Q: What does HISS give for tetragonal YLuV2O8 (I-4m2, #119)?
A: The bulk modulus B is 149 GPa.

Q: What does PET-MAD-S 1.6 (machine-learned potential) give for monoclinic Li2ThGeSe4 (P2/m, #10)?
A: The bulk modulus B is 41 GPa.

Task: estimate the optPBE-vdW result for tetragonal Rb2MgGeO4 (I-4, #82).
Answer: bulk modulus B 57 GPa

Q: What does PET-OMat-S (machine-learned potential) give for Mg2LaScMn4Al2 (C222)?
A: The bulk modulus B is 69 GPa.

Q: What does MACE-MPA-0 (machine-learned potential) give for rhombohedral MgZn2In2O6 (R3m, #160)?
A: The bulk modulus B is 121 GPa.

Task: estimate the PET-OMat-S (machine-learned potential) result for tetragonal LaAg2SnGe (I4mm, #107).
Answer: bulk modulus B 71 GPa

Q: What does PBEsol give for monoclinic Na2S5 (C2/m, #12)?
A: The bulk modulus B is 29 GPa.

Q: What does PBEsol give for tetragonal ordered Cs0.5Rb0.5LiSe (P4mm, #99)?
A: The bulk modulus B is 21 GPa.

Task: estimate the EAM (force field) result for orthorhombic Ag8CuNi (Cmmm, #65).
Answer: bulk modulus B 111 GPa

Task: estimate the PET-OMAD-S (machine-learned potential) result for triclinic AgAlSiTe3Se (P1, #1).
Answer: bulk modulus B 32 GPa

Task: estimate the PBEsol result for trigonal BaVPO6 (P312, #149).
Answer: bulk modulus B 123 GPa

Task: estimate the PBEsol result for orthorhombic Tl2PdClBr3 (Amm2, #38).
Answer: bulk modulus B 16 GPa

Q: What does MACE-MPA-0 (machine-learned potential) give for Li5AgSb2O8 (P-4)?
A: The bulk modulus B is 54 GPa.

Q: What does PET-OMat-S (machine-learned potential) give for tetragonal ZrAuGa2 (P4/mmm, #123)?
A: The bulk modulus B is 107 GPa.

Task: estimate the HSE06 result for rhombohedral Ca2AuO2Br (R-3m, #166).
Answer: bulk modulus B 60 GPa

Task: estimate the PET-OMat-S (machine-learned potential) result for AuCu3Zn4 (P4/mmm).
Answer: bulk modulus B 111 GPa

Q: What does MACE-MPA-0 (machine-learned potential) give for trigonal YZrAu2Ge2 (P3m1, #156)?
A: The bulk modulus B is 93 GPa.

Q: What does r2SCAN give for orthorhombic HfPdGeSi (Pmn21, #31)?
A: The bulk modulus B is 131 GPa.

Q: What does r2SCAN give for cubic MgYPd4 (F-43m, #216)?
A: The bulk modulus B is 131 GPa.

Task: estimate the MACE-MPA-0 (machine-learned potential) result for hexagonal Mn5Rh (P-62m, #189).
Answer: bulk modulus B 127 GPa

Q: What does PBEsol give for cubic BaSrIrNiO6 (F-43m, #216)?
A: The bulk modulus B is 155 GPa.

Q: What does PET-MAD-S 1.6 (machine-learned potential) give for ZrTi2Si6 (C222)?
A: The bulk modulus B is 126 GPa.

Q: What does PBEsol give for monoclinic ZnSiPAs (Cc, #9)?
A: The bulk modulus B is 84 GPa.

Task: estimate the PET-OMat-S (machine-learned potential) result for rhombohedral KMg2Cd2As3 (R-3m, #166).
Answer: bulk modulus B 33 GPa